DFT results

Task: estimate the DD-PBE0 on HSE06 geometries result for the V_Ga–V_P center in zincblende GaP (charge +2, spin 1, about Cs symmetry, nucleus: P with 4 Ga at 2.36 to 2.37 Å, 3.89 Å from the atom with the most spin, mean of 2 alike) (remark: the isotropic part lacks core polarization).
Answer: ³¹P isotropic hyperfine interaction a_iso 16.4 MHz and anisotropic part of the ³¹P hyperfine tensor, (A∥ − a_iso)/2 7.86 MHz

Q: What does rev-vdW-DF2 give for Ru(acac)(CO)* → Ru(CO)* + acac* on Ru(0001) (acac: acetylacetonate) (remark: this method puts whole depositions too far uphill)?
A: The ΔE_r (each adsorbed species calculated separately) is 0.14 eV.